Calculated properties

Compound; Space group; Case; Theory; Remark; Result
AuCu3Sn4; P2/m; +1.6% biaxial strain in the (001) plane; GGA-PBE; -; "maximum distance from Au to its first-shell neighbors 2.870 Å; (001) out-of-plane strain -1.896 %"
AuCuSn8; C222; -2% uniaxial strain along [100]; GGA-PBEsol; -; "maximum distance from Au to its first-shell neighbors 2.873 Å; strain averaged over the two transverse directions 0.789 %"
AgAuBi2K4; C2/m; -0.5% biaxial strain in the (100) plane; r²SCAN; -; "maximum distance from Au to its first-shell neighbors 2.763 Å; (100) out-of-plane strain 0.429 %"
Al2Au3Cu2Pd2; P3m1; +1.5% uniaxial strain along [0001]; GGA-PBEsol; doubtful; maximum distance from Au to its first-shell neighbors 3.145 Å
Au2P3; C2/m; -0.8% uniaxial strain along [010]; GGA-PBEsol; -; "maximum distance from Au to its first-shell neighbors 2.345 Å; strain averaged over the two transverse directions 0.339 %"
Au2CuSn3; Cmc21; -; GGA-PBE; -; maximum distance from Au to its first-shell neighbors 3.001 Å
AgAuSb2; Cmmm; at 4.5 GPa; DFT-LDA; -; "maximum distance from Au to its first-shell neighbors 3.133 Å; ΔV/V -4.811 %"
AuSSbSe; Amm2; at 0.5 GPa; GGA-PBEsol; -; "maximum distance from Au to its first-shell neighbors 2.691 Å; ΔV/V -0.711 %"
Li12Au4SO11; Amm2; -; GGA-PBEsol; -; maximum distance from Au to its first-shell neighbors 2.236 Å
Ag2AuCuIn12; Pmm2; -0.8% biaxial strain in the (100) plane; r²SCAN; -; "maximum distance from Au to its first-shell neighbors 2.985 Å; (100) out-of-plane strain 0.854 %"
AuIPSb; Pmc21; -; PBE+D3(BJ); -; maximum distance from Au to its first-shell neighbors 2.878 Å
AuBiH4; Cmmm; at 4 GPa; rev-vdW-DF2; -; "maximum distance from Au to its first-shell neighbors 1.937 Å; ΔV/V -9.073 %"